niobium chromium boride (NbCrB₈) in No. 12 | PET-OMat-S (machine-learned potential) | formation energy per atom -0.11 eV per atom
intermetallic Mg₂HfGa₅ in No. 139 | DFT-r2SCAN | formation energy per atom -0.22 eV per atom
B₅P₂AsSb₂ in No. 160 | DFT-PBEsol | formation energy per atom 0.10 eV per atom
YSI in No. 59 | r2SCAN+D3(BJ)-ATM+SOC (remark: doubtful: it includes the strain energy of another functional's geometry) | formation energy per atom -2.26 eV per atom